Calculated properties

When Cu Σ5(310) GB + Mo is calculated with VASP (PBEsol), the work of separation is 3.43 J m⁻², the segregation energy E$_{seg}$ is -0.846 eV per solute, the grain-boundary embrittlement energy E$_{emb}$ is -0.687 eV per solute and the E$_{seg}$ of the least bound solute is -0.846 eV.
When Si: silicon with 1 Al and 1 F added, in charge state +1, structure 2f0418 is calculated with our DFT code (PBEsol), the E − E$_{initial}$ is -0.12 eV.
We ran DFT (r2SCAN) on PtPb3 (R-3) and found that its magnetic moment is 0.0 μ_B/atom.
We ran HSE (33% exact exchange) on SnS grown at 200 °C and anion share 1 with Na and Pb doping concentrations of 10^19.46 and 10^19.4 cm⁻³ and found that its acceptor binding energy is 0.00140 eV.